## orthorhombic Co2PaOsO8 (Cmmm)
r2SCAN+U results
hole effective mass along [001]: 0.73 m0
hole effective mass along [010]: 1.0 m0

## rhombohedral Dy2SiAt2 (R-3m)
r2SCAN+rVV10 results
in-plane (ab) hole effective mass: 0.47 m0
hole effective mass along [001]: 4.2 m0

## BaErAgTe3 (Cmcm)
r2SCAN+rVV10 results
hole eff. mass (a direction): 0.24 m0
hole effective mass along [001]: 0.65 m0
hole effective mass along [010]: 0.77 m0

## monoclinic RaIn2F8 (C2/m)
r²SCAN results
hole effective mass along a direction 13° from [10−1]: 4.7 m0
hole effective mass along [010]: 13 m0
hole effective mass along a direction 13° from [101]: 16 m0

## rhombohedral Cu3ScSe3 (R-3)
r²SCAN results
in-plane (ab) hole effective mass: 0.45 m0
hole effective mass along [001]: 0.79 m0

## orthorhombic Rb2PdBr2Cl2 (Cmmm)
r2SCAN+rVV10 results
hole effective mass along [001]: 1.9 m0
hole eff. mass (a direction): 29 m0
hole effective mass along [010]: 33 m0

## monoclinic K6AlP3 (P21/m)
r2SCAN+rVV10 results
valence-band hole effective mass at an angle of 7° to the reciprocal axis c*: 1.2 m0
hole effective mass along [010]: 2.9 m0
hole effective mass m_h* at 7° from [100]: 3.5 m0

## monoclinic NaFeS2 (C2/m)
r2SCAN+rVV10 results
hole effective mass along [010]: 0.91 m0
hole effective mass along [001]: 2.6 m0
effective hole mass m_h along the reciprocal axis a*: 20 m0

## SrCa2PN (P4/mmm)
r²SCAN results
in-plane (ab) hole effective mass: 0.67 m0
hole effective mass along [001]: 0.18 m0

## orthorhombic RbTlHg2Se4 (I222)
r2SCAN+rVV10 results
hole effective mass along [010]: 1.6 m0
hole eff. mass (a direction): 1.8 m0
hole effective mass along [001]: 6.7 m0

## monoclinic K2Cr2TiS6 (C2/m)
r²SCAN results
hole eff. mass (a direction): 0.73 m0
hole effective mass along [010]: 0.98 m0
hole effective mass perpendicular to the ab plane: 41 m0

## monoclinic Mg4NiO5 (C2/m)
r2SCAN+U results
hole effective mass along [010]: 1.4 m0
valence-band hole effective mass at an angle of 10° to the reciprocal axis c*: 2.5 m0
hole effective mass m_h* at 10° from [100]: 4.2 m0

## monoclinic SrLaAuS3 (P21/m)
r2SCAN+rVV10 results
hole effective mass along [010]: 0.25 m0
hole eff. mass (a direction): 1.5 m0
hole effective mass perpendicular to the ab plane: 15 m0

## rhombohedral RbAgPb2Br6 (R3)
r2SCAN+rVV10 results
in-plane (ab) hole effective mass: 1.6 m0
hole effective mass along [001]: 0.68 m0

## monoclinic CaTi2TeO8 (C2/m)
r²SCAN results
hole effective mass along [010]: 1.8 m0
effective mass of holes at 13° to the bc-plane normal: 2.0 m0
effective mass of holes at 13° to the c-axis: 2.8 m0

## trigonal Cs2Ga6Ge3S14 (P-3m1)
r2SCAN+rVV10 results
in-plane (ab) hole effective mass: 1.6 m0
hole effective mass along [001]: 4.3 m0